[HSE06-D3//r2SCAN+rVV10] AlMe3 adsorbed on bare α-quartz SiO2(0001), closed by siloxane bridges, coverage 0.70 per nm², intact (remark: not checked against measurements): adsorption energy (against half a free Al2Me6 molecule) = -0.10 eV
[PBE0-D3(BJ)/SMD//B3LYP-D4] Si–H oxidation in Si(GeH3)3–H (SiGe model cluster) by HO2⁻(aq), stepwise oxidation mechanism, 3 additional explicit waters, etchant concentration 1 mol/L (remark: this method missed its lab check): Gibbs energy of the reactant complex relative to the separated reactants (25 °C) = 19.9 kJ/mol, Gibbs energy of the first transition state relative to the separated reactants (Si-O forms, 25 °C) = 42.6 kJ/mol, Gibbs energy of the intermediate relative to the separated reactants (adduct, 25 °C) = 23.0 kJ/mol, Gibbs energy of the second transition state relative to the separated reactants (H-O forms, Si-H breaks and O-O breaks, 25 °C) = 79.2 kJ/mol, Gibbs energy of the product complex relative to the separated reactants (25 °C) = -407.0 kJ/mol
[harmonic transition-state theory on optB88-vdW//rev-vdW-DF2] H-transfer step from adsorbed CH3CHCH2 to the Ru(0001) surface, CH3CHCH2* → CH2CHCH2* + H* (remark: the same calculation in rev-vdW-DF2 missed its lab check on barriers): log10 of the forward rate constant in s⁻¹ (200 °C) = 9.7, log10 of the forward rate constant in s⁻¹ (300 °C) = 10.3, log10 of the forward rate constant in s⁻¹ (400 °C) = 10.8, log10 of the backward rate constant in s⁻¹ (300 °C, per site at unit coverages) = 7.2, log10 of the reaction probability per collision from the gas (300 °C) = 0.0
[r2SCAN+rVV10] dimerized Si(100) (2×1) fully covered by OH/H pairs, one per dimer, with the OH groups in line along one side of the row, O atom (in a molecule with no bond to the surface; bonded to H and C; donating an H bond to O) of intact adsorbed acetic acid, adsorbed at an areal density of 0.85/nm² (remark: at best metastable, as a reacted form is lower): bond length O-H = 1.00 Å, bond length O-C = 1.32 Å, hydrogen-bond length from H to its acceptor (donated to O) = 1.65 Å, height above the adsorbate-free surface's top heavy atom = 1.6 Å
[HSE06 on r2SCAN geometries] amorphous indium gallium oxide with an atomic In:Ga ratio of 1:2, O atom (bonded to 2 In and 1 Ga at 1.87 to 2.16 Å), defect-free, melt-quenched sample 1 (remark: such values missed their lab check; a learned potential made the glass): quadrupole coupling C_Q of ¹⁷O = 5.98 MHz
[r²SCAN] amorphous In-Ga-Zn-O (In:Ga:Zn = 1:4:1), O atom (bonded to 3 Ga and 1 Zn; 3.21 Å from the defect) at an O vacancy holding two H (charge +2; as one H on metal and a hydroxyl; the missing O was bonded to 1 In and 2 Ga; nearest metals Ga at 1.6 Å, Ga at 2.0 Å, In at 2.6 Å, Ga at 3.2 Å and Ga at 3.3 Å) (remark: such values missed their lab check; a learned potential made the glass): quadrupole coupling C_Q of ¹⁷O = 0.68 MHz, field-gradient asymmetry η = 0.67
[LDA on r2SCAN+rVV10 geometries] freestanding ZrO2 membrane with (001) faces and 3 cation layers, derived from the polar oIII polymorph (Pca2_1), polarization along c, 1 F⁻ adsorbed on the positive surface and 1 O replaced by F on the negative surface per 27 Å² cell (remark: not checked against measurements; rough, as the bare film leaves this phase): energy change from the bare film (per pair of charges put on the faces, taking up HF and giving off H2O, negative if favorable) = -1.959 eV
[PBEsol] polar o-Hf0.25Zr0.75O2 with 3.12% of the cations replaced by Ce, stress-free boundary conditions, one quasirandom Zr24Hf7CeO64 simulation cell, whole-cell polarization switching that swaps polar and spacer layers (remark: the same calculation in r2SCAN+rVV10 missed its lab check; another path to the same state is lower; real films switch at far lower fields): intrinsic coercive field from the path's steepest slope (forward) = 15.9 MV/cm, intrinsic coercive field from the path's steepest slope (backward) = 15.8 MV/cm
[r2SCAN-D4//PBE0-D3(BJ)] the gas-phase reaction WOCl4(NH3) → WOCl4 + NH3 (remark: this method missed its lab check): bond dissociation enthalpy at 298 K = 88.8 kJ/mol
[HSE06-D3(BJ)//r2SCAN+rVV10 with a ωB97M-V cluster correction] (0001)-oriented β-Si3N4 covered by OH and NH species at respective areal densities of 6.0 and 6.0 per nm², etch step (*N)2(*NH)SiF + HF(g) → (*N)2SiF2···*NH2 (HF adding across the Si-N back bond (to *NH), with a neighbouring group of the surface as the proton's relay), 1.50 nm² supercell (remark: not checked against measurements; the surface is metastable, as it has a lower form): adsorption energy before reaction (negative if bound) = -0.51 eV, reaction energy (from the separated reactants to the product) = 0.30 eV
[scalar-relativistic r2SCAN] isolated neutral P–Bi atom pair, zero of energy at infinitely separated atoms, lowest electronic state obtained (remark: not checked against measurements): interaction energy (0.7 Å apart) = 629.6 eV, interaction energy (0.8 Å apart) = 385.3 eV, interaction energy (0.9 Å apart) = 240.8 eV
[r²SCAN] amorphous InGaZnO4 quenched at 3 K/ps, O atom (bonded to 1 In, 1 Ga and 2 Zn; to 1 In, 1 Ga and 1 Zn without the defect; 3.18 Å from the defect) at an O vacancy (charge 0; the missing O was bonded to 2 Ga and 1 Zn; nearest metals Zn at 1.4 Å, Ga at 1.6 Å, Ga at 2.6 Å, Ga at 3.2 Å and Zn at 3.5 Å) (remark: not checked against measurements; a learned potential made the glass; with the core hole its sign may differ): initial-state O 1s binding-energy shift (relative to its element's mean in the defect-free film) = -0.44 eV, initial-state O 1s binding-energy shift (relative to the same atom without the defect) = -0.08 eV
[r2SCAN+rVV10] wurtzite AlN co-doped with Ca (4.17% of cation sites) and Ge (4.17% of cation sites), σ = 0, single SQS configuration, Al44Ca2Ge2N48: density = 3.391 g/cm³, effective polar phonon frequency (perpendicular to c) = 656 cm-1, effective polar phonon frequency (along c) = 599 cm-1
[HSE06+rVV10 on r2SCAN+rVV10 geometries] single Al atom on freestanding 1T-HfS2 monolayer with two S vacancies at nearest sites on opposite faces (remark: the same calculation in r2SCAN+rVV10 missed its lab check): binding energy (at its deepest site, against the free atom, positive if bound) = 2.94 eV, energy relative to the free atom (at the transition state for passing through) = -2.20 eV, energy relative to an adatom on the pristine sheet (at its deepest site) = -0.58 eV, energy relative to an adatom on the pristine sheet (at the transition state for passing through) = 0.15 eV
[ωB97M-V//r2SCAN+rVV10] a-Al2O3 with an OH site density of 7.2 sites/nm², reaction [C8H17S]* + Mo(CO)6 → [C8H17S]Mo(CO)5* + CO at a full inhibitor layer of 1-octanethiol (bound by OctSH + OH* → C8H17S* + H2O; 4.5 per nm²), less one molecule per cell,, 1.11 nm² surface unit cell (remark: not checked against measurements; an unconfirmed saddle; one patch of a glass that a learned potential made; the slab has a lower form): transition-state energy (relative to the separated reactants) = 2.18 eV, activation barrier (from the adsorbed state) = 2.66 eV
[r2SCAN+rVV10] wurtzite GaN containing 8.33 at.% lanthanum relative to total cations, (0001) film, ε_xx = ε_yy = 0%, single SQS cell (Ga44La4N48) (remark: not checked against measurements): static permittivity perpendicular to c (at fixed strain) = 11.13, static permittivity along c (at fixed strain) = 12.43